First-principles data

DD-PBE0 on HSE06 geometries gives the Vac_O–Vac_O pair in hexagonal La2O3 (charge +1, spin 1/2, on the O site with 6 La at a mean 2.73 Å and the O site with 4 La at a mean 2.39 Å, about Cs symmetry, nucleus: La with 6 O at 2.33 to 2.74 Å, 6.69 Å from the atom with the most spin) (remark: hardly checked against measurements for such a metal; the orbital term is left out, and may be large; the isotropic part lacks core polarization) an isotropic part of the ¹³⁹La hyperfine tensor of 76.3 MHz and an anisotropic HF constant b of ¹³⁹La (defined by A∥ = a + 2b) of 14.3 MHz.